Computed values

non-crystalline SiO2 with 4.1 surface OH groups per square nanometer, reaction C5H13O2Si* + H2 → C5H14O2Si + H* at a full inhibitor layer of trimethoxy(propyl)silane (bound by Si(nPr)(OMe)3 + H* → SiC5H13O2* + CH4O; 2.8 per nm²), 1.45 nm² cell; ωB97M-V//r2SCAN+rVV10 (remark: r2SCAN+rVV10 missed its lab check on layers' densities and losses; one patch of a glass that a learned potential made; the slab has a lower form); TS energy relative to separated reactants 2.64 eV; largest barrier from a minimum on the path itself 2.66 eV; reaction energy from the separated reactants to the adsorbed products 1.49 eV; reaction energy from the separated reactants to the separated products 2.19 eV; ΔE_des (gaseous product) 0.70 eV